## CoRh7 [I4/mmm]
LDA results
electronic density of states near the Fermi level (within about 0.4 eV): 1.350 states/eV per atom
maximum site-projected spin moment: 1.482 μ_B

## Cr7Te8 [C2/m]
PBEsol results
electronic density of states near the Fermi level (within about 0.4 eV): 0.608 states/eV per atom
degree of spin polarisation around E_F: 32.38 %
maximum site-projected spin moment: 3.284 μ_B

## Cr3N6NbZr2 [P3m1], with the lattice vectors of Cr3NbTi2N6
PBEsol results
electronic density of states near the Fermi level (within about 0.4 eV): 0.468 states/eV per atom
degree of spin polarisation around E_F: 22.89 %
maximum site-projected spin moment: 2.027 μ_B

## Fe13Ge3 [Pm-3m], +1.5% [111] uniaxial strain
HSE06 results
electronic density of states near the Fermi level (within about 0.4 eV): 0.323 states/eV per atom
degree of spin polarisation around E_F: -27.99 %
maximum site-projected spin moment: 3.131 μ_B

## SSe7Sn2Ti2 [P3m1]
r2SCAN+D3(BJ) results
electronic density of states near the Fermi level (within about 0.4 eV): 0.413 states/eV per atom

## C3FeS6Ta6 [C2/m]
HSE06 results
remark: doubtful: a missing or small moment may come from starting with too little spin, or none
electronic density of states near the Fermi level (within about 0.4 eV): 0.183 states/eV per atom

## CoNb15 [Cmmm]
HSE06 results
electronic density of states near the Fermi level (within about 0.4 eV): 0.961 states/eV per atom

## Hf3CuCo2 [P-3m1]
r²SCAN results
electronic density of states near the Fermi level (within about 0.4 eV): 0.538 states/eV per atom
degree of spin polarisation around E_F: 34.80 %
maximum site-projected spin moment: 1.374 μ_B

## Cd6SSeTe4 [P-3m1]
LDA results
electronic density of states near the Fermi level (within about 0.4 eV): 0.344 states/eV per atom

## NiRhTa5V [P1], P1 ordered phase, 58% dissimilar pairs
LDA results
electronic density of states near the Fermi level (within about 0.4 eV): 0.963 states/eV per atom

## Cu4P5U2 [I4/mmm]
r2SCAN+SOC results
electronic density of states near the Fermi level (within about 0.4 eV): 0.560 states/eV per atom
maximum site-projected spin moment: 1.670 μ_B
maximum magnitude of the site-projected orbital moment: 1.133 μ_B

## Fe3O8Pb2Y [P4/mmm], with the lattice vectors of Ba2YFe3O8
r²SCAN results
electronic density of states near the Fermi level (within about 0.4 eV): 0.183 states/eV per atom
degree of spin polarisation around E_F: -56.46 %
maximum site-projected spin moment: 4.083 μ_B

## CoMoNb [Cm], under an applied pressure of 7.5 GPa
rev-vdW-DF2 results
electronic density of states near the Fermi level (within about 0.4 eV): 1.014 states/eV per atom

## InB7P6As2 [P3m1], +1.6% biaxial strain in the (0001) plane
HSE06+D3(BJ) results
electronic density of states near the Fermi level (within about 0.4 eV): 0.073 states/eV per atom

## CoInRhTi [I-4m2]
HSE06 results
electronic density of states near the Fermi level (within about 0.4 eV): 0.274 states/eV per atom
maximum site-projected spin moment: 1.760 μ_B

## Re3VS4Te4 [R3m]
MS0 results
electronic density of states near the Fermi level (within about 0.4 eV): 0.378 states/eV per atom

## Zr3VSi4C8 [P1]
PBEsol results
electronic density of states near the Fermi level (within about 0.4 eV): 0.217 states/eV per atom

## VSe5 [Cmcm], no spin
r2SCAN-L results
remark: doubtful
electronic density of states near the Fermi level (within about 0.4 eV): 0.479 states/eV per atom

## V3Se4 [P-1], +2.25% uniaxial strain along [100], other dimensions held
r²SCAN results
electronic density of states near the Fermi level (within about 0.4 eV): 0.466 states/eV per atom
maximum site-projected spin moment: 2.034 μ_B

## Mo2S8TaTi [P-6m2], -0.8% [1-100] uniaxial strain
TASK results
electronic density of states near the Fermi level (within about 0.4 eV): 0.274 states/eV per atom

## Hf2Zr6ON [P4/mmm], P4/mmm order with 33% unlike pairs
rMS-RPBEl results
electronic density of states near the Fermi level (within about 0.4 eV): 0.797 states/eV per atom

## La3Ni2Sn7 [Cmmm], -0.8% [010] uniaxial strain
PBEsol results
electronic density of states near the Fermi level (within about 0.4 eV): 0.418 states/eV per atom
uniaxial stress (tension positive): -0.985 GPa

## CaIn4Pt6Sr [P6/mmm]
r2SCAN-L results
remark: doubtful
electronic density of states near the Fermi level (within about 0.4 eV): 0.282 states/eV per atom

## C6I2N4Se2 [P21/c], under an applied pressure of 6 GPa
r2SCAN+D3(BJ) results
electronic density of states near the Fermi level (within about 0.4 eV): 0.154 states/eV per atom

## Ag3Co4In3Sn2 [R3m]
PBEsol results
remark: not the ground state
electronic density of states near the Fermi level (within about 0.4 eV): 0.981 states/eV per atom
degree of spin polarisation around E_F: -17.89 %
maximum site-projected spin moment: 0.906 μ_B

## BiIn2SnZr12 [Fm-3]
r²SCAN results
remark: doubtful: the average over energy may be far from the value at the Fermi level itself, and can even change the other way
electronic density of states near the Fermi level (within about 0.4 eV): 1.161 states/eV per atom

## CGeSi2 [Cmm2], +2% [001] uniaxial strain
GFN1-xTB (tight binding) results
electronic density of states near the Fermi level (within about 0.4 eV): 0.059 states/eV per atom

## Au8GaZn2 [C2/m]
vdW-DF3-opt2 results
electronic density of states near the Fermi level (within about 0.4 eV): 0.284 states/eV per atom

## C6H14AgN4O12 [P-1], +1% biaxial strain in the (001) plane
rVV10 results
remark: doubtful: the average over energy may be far from the value at the Fermi level itself, and can even change the other way
electronic density of states near the Fermi level (within about 0.4 eV): 0.107 states/eV per atom

## Cu4Pb2SSeTe4 [Cm]
LDA results
electronic density of states near the Fermi level (within about 0.4 eV): 0.557 states/eV per atom

## CoNiO4Zn [Imma], under an applied pressure of 5 GPa
BEEF-vdW results
electronic density of states near the Fermi level (within about 0.4 eV): 0.308 states/eV per atom
degree of spin polarisation around E_F: 79.96 %
maximum site-projected spin moment: 0.818 μ_B

## Co2Ru5 [C2/m], parallel (FM) spin order
PBEsol results
electronic density of states near the Fermi level (within about 0.4 eV): 1.178 states/eV per atom
degree of spin polarisation around E_F: -17.18 %
maximum site-projected spin moment: 1.519 μ_B